Computed values

## Ca3AuSi3 (C2/m)
r2SCAN results
Bader volume averaged over Ca sites: 14.4 Å^3
Bader volume averaged over Au sites: 28.9 Å^3
Bader volume averaged over Si sites: 28.7 Å^3

## Zr5Zn4Al (P4/mmm, #123)
r2SCAN results
Bader volume averaged over Zr sites: 17.1 Å^3
Bader volume averaged over Zn sites: 19.6 Å^3
Bader volume averaged over Al sites: 21.6 Å^3